optB88-vdW predicts that cadmium(II) chloride (CdCl2) (#166) has a min. optical phonon freq. at Γ (imag. as negative) of 129.5 cm⁻¹.